alpha-cristobalite GeO2, biaxially strained by +1.2% in the (001) plane by PBE+D3(BJ) -> total energy per atom referenced to zero strain 0.492 meV per atom, average in-plane stress (tensile positive) 0.504 GPa
Sc5InN6 (space group C2/m), biaxially strained by +1% in the (001) plane by SevenNet-l3i5 (machine-learned potential) -> total energy per atom referenced to zero strain 2.651 meV per atom, average in-plane stress (tensile positive) 3.521 GPa
CuZn2ScSe4 (space group I-42m), ε_biax = -3% in the (001) plane, all other strains zero by PET-OMAD-S (machine-learned potential) -> total energy per atom referenced to zero strain 17.91 meV per atom, average in-plane stress (tensile positive) -4.461 GPa
AlBN2 (space group P3m1), ε_biax = -3.6% in the (0001) plane, all other strains zero by DFT-LDA -> total energy per atom referenced to zero strain 45.31 meV per atom, average in-plane stress (tensile positive) -27.24 GPa
Mg3ZnO4 (space group P3m1), ε_biax = +3% in the (11-20) plane, all other strains zero by PET-OMAD-S (machine-learned potential) -> total energy per atom referenced to zero strain 16.88 meV per atom, average in-plane stress (tensile positive) 7.211 GPa
Hf2TiSiO8 (space group I-4m2), uniaxial strain ε = +2.4% along [110] by PET-OMat-S (machine-learned potential) -> total energy per atom referenced to zero strain 3.066 meV per atom, uniaxial stress σ (positive in tension) 3.532 GPa
In2TeSe, 2D sheet, biaxial strain ε∥ = +2% by MACE-MPA-0 (machine-learned potential) -> total energy per atom referenced to zero strain 4.490 meV per atom, average in-plane stress (tensile positive) 0.578 N/m
scheelite-type NaReO4, ε_biax = +3.6% in the (001) plane, all other strains zero by MACE-MPA-0 (machine-learned potential) -> total energy per atom referenced to zero strain 5.530 meV per atom, average in-plane stress (tensile positive) 1.539 GPa
Y2BiSbO7 (space group Imma), [001]–[010] shear strain: +1.8% by CHGNet 0.3.0 (machine-learned potential) -> total energy per atom referenced to zero strain 1.122 meV per atom, τ_shear 1.389 GPa
Hf3ZrN4 (space group C2/m), uniaxial strain ε = -1% along [001] by PET-OMat-S (machine-learned potential) -> total energy per atom referenced to zero strain 1.143 meV per atom, uniaxial stress σ (positive in tension) -3.086 GPa
PtNi4 (space group R-3m), biaxially strained by -1% in the (0001) plane by DFT (PBE) (remark: doubtful) -> total energy per atom referenced to zero strain 3.428 meV per atom
cubic CsSnBr3 (space group Pm-3m), -0.5% biaxial strain in the (110) plane by DFT-LDA -> total energy per atom referenced to zero strain 0.233 meV per atom, average in-plane stress (tensile positive) -0.202 GPa
NbWS3Se (space group P3m1), biaxially strained by -1.2% in the (0001) plane by GFN1-xTB (tight binding) -> total energy per atom referenced to zero strain 2.673 meV per atom, average in-plane stress (tensile positive) -2.284 GPa
Sn4Ge2SeTe5 (space group P3m1), biaxially strained by +3% in the (0001) plane by SevenNet-0 (machine-learned potential) -> total energy per atom referenced to zero strain 6.883 meV per atom, average in-plane stress (tensile positive) 1.115 GPa
Zr2SiGeO8 (space group Pmmm), ε_biax = -1.5% in the (010) plane, all other strains zero by rigid-ion Morse (force field) -> total energy per atom referenced to zero strain 11.74 meV per atom, average in-plane stress (tensile positive) -11.90 GPa
SnGeS2Se2 (space group Pm), +0.8% uniaxial strain along [001] by PET-OMAD-S+D3(BJ) (machine-learned potential) -> total energy per atom referenced to zero strain 0.449 meV per atom, uniaxial stress σ (positive in tension) 0.835 GPa
MgZn5O6 (space group P3m1), -1.5% uniaxial strain along [1-100] by PET-MAD-S 1.6 (machine-learned potential) -> total energy per atom referenced to zero strain 0.971 meV per atom, uniaxial stress σ (positive in tension) -1.749 GPa
TaNb7C8 (space group P2/m), ε_biax = +2% in the (001) plane, all other strains zero by PET-OMat-S (machine-learned potential) -> total energy per atom referenced to zero strain 17.61 meV per atom, average in-plane stress (tensile positive) 12.00 GPa
TaNb3As2P2 (space group Cm), uniaxial strain ε = -0.8% along [010] by PET-OMat-S (machine-learned potential) -> total energy per atom referenced to zero strain 0.648 meV per atom, uniaxial stress σ (positive in tension) -1.590 GPa
PtPdNi2Si4 (space group Pm), biaxially strained by +0.8% in the (001) plane by PET-OMat-S (machine-learned potential) -> total energy per atom referenced to zero strain 1.194 meV per atom, average in-plane stress (tensile positive) 1.733 GPa
CoNi3Si8 (space group Pmmm), biaxially strained by +1% in the (001) plane by GFN1-xTB (tight binding) -> total energy per atom referenced to zero strain 1.210 meV per atom, average in-plane stress (tensile positive) 1.316 GPa
Zr2Mo2C3Si (space group P6_3mc), uniaxial strain ε = +0.75% along [1-100] by PET-MAD-S 1.6 (machine-learned potential) -> total energy per atom referenced to zero strain 0.575 meV per atom, uniaxial stress σ (positive in tension) 1.869 GPa
Bi3SbTe6, 2D sheet, biaxial strain ε∥ = +3.2% by DFT-LDA -> total energy per atom referenced to zero strain 15.54 meV per atom, average in-plane stress (tensile positive) 2.260 N/m
Pb2SSe (space group P4/nmm), uniaxial strain ε = -1.6% along [001] by DFT (PBEsol) (remark: doubtful) -> total energy per atom referenced to zero strain 3.415 meV per atom